Calculations on FrSeF6 (R-3m) with HSE yield a maximum absolute site-projected moment within Se spheres of 0.16 Bohr magnetons and a maximum absolute site-projected moment within F spheres of 0.13 Bohr magnetons. Calculations on Sc8IrPd2 (C2/m) with r²SCAN yield a C46 of 5.2 GPa. With HSE, we obtain for Np2Cl8F (P-1) a calculated band gap of 0.2 eV. Calculations on CaHfSb (P4/nmm) with r²SCAN+rVV10 yield a Ca 3d partial density of states at the Fermi level per eV per Ca atom of 0.10, a Hf 5d partial density of states at the Fermi level per eV per Hf atom of 0.64, a Sb 5s partial density of states at the Fermi level per eV per Sb atom of 0.004 and a Sb 5p partial density of states at the Fermi level per eV per Sb atom of 0.041. With r²SCAN+rVV10, we obtain for ScHBr2 (R3m) a valence-band separation Ev1 − Ev2 of 0.96 eV. Calculations on Cs3LaU2Se9 (P-3m1) with r²SCAN+rVV10 yield a per-atom electron population of the occupied U(5f) states of 2.9, a VBM-referenced center of mass of the occupied U 5f partial DOS of -1.56 eV, a per-atom electron population of the occupied Se(4p) states of 4.4 and a VBM-referenced center of mass of the occupied Se 4p partial DOS of -2.00 eV. With r²SCAN shifted to the HSE06 gap, we obtain for Cm5Tc2O12 (C2/m) a calculated blueshift of the absorption onset from the bandgap of 0.05 eV, an E_onset (direct absorption, α = 10/μm) of 1.23 eV, a direct absorption coefficient at 589 nm of 4.3 per μm and an ideal solar conversion efficiency of a 0.5 micron thick PV cell without phonon-assisted absorption of 30.4 %. With r²SCAN, we obtain for HfZrMnRh (P4mm) a lightness (L*) of 76, an a* coordinate in CIELAB color space of 2, a CIELAB b* of -4 and a colour coordinate C* (CIELAB) of 4.